monoclinic C4H4Br2HgN2 in No. 15 by r²SCAN+D3(BJ) => mean electron effective mass 2.33 m_e
orthorhombic La1 N2 O1 Ta1 in No. 69, (001)-plane biaxial strain: -0.75% by PBEsol => mean electron effective mass 0.35 m_e
monoclinic Ga1 Mg1 N3 Si1 in No. 9, (001)-plane biaxial strain: +1% by PBEsol => mean electron effective mass 0.30 m_e
Ni2In-type BaF2, pressure: 12 GPa by WC => mean electron effective mass 0.54 m_e
chalcopyrite CuAlS2 in No. 122, strained +2.25% in shear between [100] and [001] by r2SCAN (remark: doubtful: the result may have an error that comes from the set-up or the analysis) => mean electron effective mass 0.30 m_e; vs expt.: unstrained CuAlS2 (I-42d): electron mass = 0.12 m_e (single crystal, exciton reflectivity analysis)
tetragonal Cu2 O2 Sr1 in No. 141, +0.75% axial strain in the [110] direction by HSE06 => mean electron effective mass 0.36 m_e
tetragonal Li10 P2 Se12 Si1 in No. 105, under uniaxial strain of +1% in the [100] direction, other dimensions fixed by PBEsol => mean electron effective mass 0.44 m_e
rhombohedral As2 Ba1 Na4 in No. 166, +3% biaxial strain in (10-10), no Poisson relaxation by HSE06 => mean electron effective mass 0.11 m_e
rhombohedral Al4 Cd1 Sb4 Se1 in No. 160 by TASK => mean electron effective mass 0.21 m_e
rhombohedral Ge4 S1 Se2 Te1 in No. 160 by r²SCAN-L => mean electron effective mass 0.25 m_e
triclinic C6H10N4O in No. 2 by r²SCAN+rVV10 => mean electron effective mass 2.61 m_e
NiAs-type MgTe in No. 194, (0001)-plane biaxial strain: +4.5% by LDA (VWN) => mean electron effective mass 0.27 m_e
tetragonal Ge1 S2 in No. 122, (100)-plane biaxial strain: +2% by GLLB-SC (remark: doubtful) => mean electron effective mass 0.63 m_e
InB3N4 in Amm2, +0.75% biaxial strain in the (010) plane by mTASK => mean electron effective mass 0.39 m_e
triclinic C4H6Cl10Si4 in No. 2, pressure: 8 GPa by rVV10 => mean electron effective mass 1.01 m_e
Cd5Zn2S6Se in R3m by PBEsol => mean electron effective mass 0.12 m_e
rhombohedral Li2 O6 Si1 Te1 in No. 146 by r2SCAN => mean electron effective mass 0.67 m_e
trigonal Ba1 O8 V2 Zr1 in No. 164 by AM05 => mean electron effective mass 1.05 m_e
monoclinic Cs6 Hg4 K1 P4 Rb1 in No. 8 by PBEsol => mean electron effective mass 1.01 m_e
monoclinic O6 Sn1 Sr2 Zr1 in No. 12 by r2SCAN => mean electron effective mass 0.53 m_e
trigonal Hf1 S1 Se5 Sn2 in No. 156, +0.75% axial strain in the [1-100] direction by HSE06+D3 (remark: doubtful) => mean electron effective mass 0.40 m_e
KTP-type RbTiPO5, pressure: 10 GPa by PBEsol (remark: doubtful) => mean electron effective mass 2.09 m_e
trigonal Mg6 S1 Se1 Te4 in No. 156, strained +1.12% in shear between [0001] and [11-20] by mBEEF => mean electron effective mass 0.32 m_e
monoclinic C2 Hg1 N2 S2 in No. 12 by HSE06+D3 => mean electron effective mass 0.82 m_e